Calculated properties

At the RPBE//rev-vdW-DF2 level, RuO<sub>4</sub>(ads) → RuO<sub>3</sub>(ads) + O(ads) on Ru(0001) at a CO precoverage of 5.9 nm⁻² (surface cell area 1.02 nm²) (remark: the clean surface's value is doubtful) shows an energy of the transition state less that on the clean surface, both relative to the gas of 1.30 eV. At the LAK on r2SCAN geometries level, an O atom (bonded to 1 In, 1 Ga and 2 Zn; to 1 Ga and 2 Zn without the defect; 2.44 Å from the defect) at interstitial H (charge -1; as H on metal; nearest metals Ga at 1.6 Å, Ga at 2.4 Å, Zn at 2.4 Å, Zn at 2.9 Å and In at 3.2 Å) in amorphous In-Ga-Zn oxide (In:Ga:Zn = 5:1:6) (remark: such values missed their lab check; a learned potential made the glass; usually not the lowest form at this charge) shows a quadrupole coupling C_Q of ¹⁷O of -3.23 MHz.